Calculated properties

a-In₂O₃, O atom (bonded to 3 In; 3.28 Å from the defect) at an O vacancy (charge 0; the missing O was bonded to 3 In; nearest metals In at 1.8 Å, In at 1.8 Å, In at 2.5 Å, In at 3.4 Å and In at 3.7 Å) | r2SCAN (remark: such values missed their lab check; a learned potential made the glass) | C_Q(¹⁷O): 4.26 MHz | η (EFG): 0.63
uncovered Cu(111) surface, reaction H2 → H* + H* (dissociative adsorption), 0.88 nm² cell | transition-state theory on RPBE//r²SCAN+rVV10 (remark: r2SCAN+rVV10 missed its lab check on barriers) | log10(rate/s⁻¹) per free site from the gas at 1 Torr, 100 °C: -5.8 | log10(rate/s⁻¹) per free site from the gas at 1 Torr, 200 °C: -3.7 | log10(rate/s⁻¹) per free site from the gas at 1 Torr, 300 °C: -2.3 | log10(rate/s⁻¹) per free site from the gas at 1 Torr, 400 °C: -1.3
α-cristobalite SiO₂(101) surface with 4.9 single silanol groups per nm², band of the torsion of OH bonded to Si (2 modes per cell) at the reacting site before the step Hf-O-H* + ZrCl4 → Hf-O-ZrCl3* + HCl (earlier: HfCl4 binds at O-H and loses Cl as HCl, then H2O replaces the grafted group's Cl with OH, releasing HCl (three times)), 1.6 nm² cell | r²SCAN+rVV10 (remark: such values missed their lab check in r2SCAN+rVV10) | harmonic vibrational frequency (intensity-weighted average): 828 cm⁻¹
diamond cubic Si, interstitial vanadium, charge +2, spin 3/2, about Td symmetry | DD-PBE0 on HSE06 geometries | total net spin on silicon atoms: 0.85 electrons | total net spin on vanadium atoms: 2.15 electrons
Mo(110) (clean surface), surface Mo atom (bonded to 10 Mo, and to O and C of the adsorbate; 0.1 Å above the adsorbate-free surface's top heavy atom) beside the adsorbed product of the step Cu(acac)2 → Cu(acac)* + acac*, coverage 0.89 per nm² | RPBE ΔSCF on r²SCAN+rVV10 geometries (remark: its lab check passed, but had no case like this; the product may have lower forms) | Mo 3d5/2 binding energy (referenced to the Fermi level, calibrated to one measured line): 227.89 eV | XPS chemical shift of Mo 3d5/2 from the substrate component: -0.01 eV
monoclinic (P21/c) HfO2 with Gd on 12.5% of the cation sites, Ge on 6.25% of the cation sites and compensating vacancies on 3.12% of the O sites, stress-free, one quasi-random Hf26Gd4Ge2O62 cell | r²SCAN+rVV10 (remark: a more distorted form of the stress-free monoclinic phase is lower) | ECN(O): 3.2 | mean bond distance of O to its bonded neighbours: 2.106 angstrom
gas-phase fragmentation of the IBr anion to Br⁻ and neutral I | ωB97M-V//ωB97X-D3(BJ) (remark: not checked against measurements) | dissociation energy at 0 K: 0.95 eV
reduced-density amorphous InGaZnO₄ (ρ = 5.53 g cm⁻³), O atom (bonded to 1 In, 1 Ga and 1 Zn; 2.91 Å from the defect) at interstitial H (charge -1; as H on metal; nearest metals Zn at 1.6 Å, Zn at 1.7 Å, Zn at 2.9 Å, Zn at 3.1 Å and In at 3.3 Å) | r2SCAN (remark: such values missed their lab check; a learned potential made the glass; usually not the lowest form at this charge) | C_Q(¹⁷O): 4.16 MHz | η (EFG): 0.26
Ca adatom on a free-standing 1H-TaS₂ monolayer containing a single top-layer S vacancy | rev-vdW-DF2 (remark: the same calculation in r2SCAN+rVV10 missed its lab check; a site away from the opening is lower) | −ΔE_ads at the most stable site, relative to the free atom: 4.06 eV | relative energy of the deepest site (zero: Ca atom in its bulk): -2.19 eV | relative energy of the deepest site (zero: adatom on pristine sheet): 0.75 eV
gaseous RuH2F, name: fluorodihydridoruthenium | binary-encounter-Bethe (BEB) theory on Hartree-Fock orbitals with an ωB97M-V threshold (remark: not checked against measurements; Hartree-Fock's electronic state may differ from DFT's; a species has a lower, rearranged form) | total electron-impact ionization cross section at the peak: 7.07 Å² | position of the maximum in the electron ionisation cross-section: 86 eV
CCCCC* formation from the C5* ring on Ru(101̄5), ring-C5: a ring of bare carbon atoms | rev-vdW-DF2 (remark: not checked against measurements) | surface reaction energy ΔE, each adsorbate in its own cell: -1.91 eV
Ge-doped antipolar orthorhombic Pbca Hf₀.₅Zr₀.₅O₂ with 6.25% of the cation sites occupied by Ge, clamped to the polar phase's (111) plane at +1% biaxial strain, in its own lowest orientation, one quasi-random Hf15Zr15Ge2O64 cell | PBEsol (remark: not checked against measurements) | smallest pseudocubic lattice constant: 5.019 angstrom | intermediate pseudo-cubic cell parameter: 5.072 angstrom | longest pseudocubic lattice constant: 5.240 angstrom
cubic zinc-blende AlN with 12.5% of the cations substituted by Mg and 12.5% by Zr, stress-free, one quasi-random Al36Mg6Zr6N48 cell | HSE06 on r²SCAN+rVV10 geometries (remark: not checked against measurements) | relative energy (wurtzite phase = 0): 60.9 meV per formula unit
Si₃N₄ on polar GaN surfaces, N atom (bonded to 3 Si at 1.66 to 1.78 Å; 2.6 Å from the defect's centre; 4.5 Å into the amorphous Si3N4 from the interface at the Ga face (0001) of GaN) at an N vacancy (charge +1; 5.5 Å into the amorphous Si3N4 from the interface at the Ga face (0001) of GaN) in a stack | PBEsol ΔSCF on HSE06 geometries (remark: atoms' shifts narrowly missed their lab check; one small model of the interface; includes this model's interface dipole) | N 1s XPS chemical shift relative to the average binding energy inside defect-free GaN: 0.02 eV | ΔE_init(N 1s) relative to the mean binding energy inside defect-free GaN: -0.70 eV | final-state contribution to the N 1s binding-energy shift relative to the mean line inside defect-free GaN: 0.72 eV
gaseous GaH2(NH3)⁻, singlet, in loosely held pieces, anion of: amminedihydridogallium | ωB97X-D3(BJ) | Ga Hirshfeld charge: -0.41 e
O-deficient site (V_O) with added H close to the a-Al₂O₃/a-In₃GaZn₂O₈ interface, 0.4 Å into the amorphous Al2O3 from interface 2 | r2SCAN (remark: one site in one model; a nearby site is lower; a lower state of another sort isn't counted; includes a wider rearrangement of the stack; a lower structure may be missing; the passivant doesn't stay bonded at the defect; its depth differs with its charge; not checked against measurements) | ΔE_pass relative to H₂ molecules, E_F at mid-gap of a-In₃GaZn₂O₈ (negative = exothermic): -0.77 eV
one absorbed water molecule (undissociated or split into a hydroxyl pair) in an amorphous oxide with cation ratio In:Ga:Zn = 3:2:1, at a site beside a void where it rests at charge 0 as two hydroxyls, with O bonded to In at 2.19 Å, In at 2.27 Å, In at 2.38 Å, and O bonded to Ga at 1.96 Å, Ga at 2.02 Å | HSE06 (remark: a learned potential made the glass; not checked against measurements, and a related check on crystals missed; one site in one model) | energy change on splitting the molecule into two hydroxyl groups: -0.13 eV
Ag monomer on bare GaAs(110), unreacted with the surface | HSE06+D3(BJ)//r²SCAN+rVV10 (remark: the same calculation in r2SCAN+rVV10 missed its lab check) | adatom adsorption energy vs. free atom, sign chosen so that positive means bound: 1.75 eV
(0001) surface of β-Si₃N₄ covered by 6.0 NH₂ and 6.0 NH per nm², reaction N-H* + Ir(acac)3 → N-Ir(acac)2* + Hacac (first ligand exchange), 1.50 nm² cell | r²SCAN+rVV10 | interatomic distance of the newly created Ir-N bond in the reaction product: 1.88 angstrom
the aqueous oxidation of the Si-Si bond of SiF-Si under the dimer of a nine-atom cage cut from Si(100) and capped with H (a cluster model of silicon) by HO2⁻, 3 further explicit waters, etchant at 1 mol/L, multistep oxidation | ωB97M-V/C-PCM//B3LYP-D4 (remark: this method missed its lab check) | relative Gibbs energy of the pre-reactive complex (25 °C, separated reactants as zero): 27.8 kJ/mol | G(TS1) − G(separated reactants) for Si–O formation at 25 °C: 24.7 kJ/mol | G(adduct intermediate) − G(separated reactants) at 25 °C: -24.1 kJ/mol | Gibbs free energy of TS2 (Si–O bond formation, Si–Si and O–O bond cleavage) relative to the separated reactants at 25 °C: -11.7 kJ/mol | relative Gibbs energy of the post-reaction complex (25 °C, separated reactants as zero): -534.8 kJ/mol
the aqueous reaction H2O + Ge(OH)3(OGe(OH)3) → Ge(OH)4 + Ge(OH)4, undissociated molecules at 1 mol/L in pure water, no explicit solvent | ωB97M-V/C-PCM//B3LYP-D4 (remark: checked against only a few measurements) | ΔG_rxn at 25 °C: -3.5 kJ/mol
gaseous In(NCO)2, name: bis(isocyanato)indium | ωB97X-D3(BJ) | central atom–ligand distance d(In–N): 2.046 angstrom | N–In–N angle: 112 °
orthorhombic YSi (yttrium silicide) [#63], silicon monovacancy | PBEsol + transition-state theory with r²SCAN vibrations (remark: the same calculation in r2SCAN missed its lab check on diffusion in compounds) | base-10 logarithm of the c-axis defect diffusivity in cm²/s at 300 °C: -9.3
wurtzite GaN co-doped with Ca (8.33% of cation sites) and Ta (4.17% of cation sites), stress-free, one quasi-random Ga42Ca4Ta2N48 cell, uniform polarization reversal through the layered hexagonal structure | PBEsol (remark: not checked against measurements) | transition-state energy for polarization switching, relative to the initial polar state: 351.8 meV per formula unit | E_reversed − E_initial (dopants fixed in place): 3.5 meV per formula unit | P_s = ΔP/2 along the c axis: 126.5 μC/cm²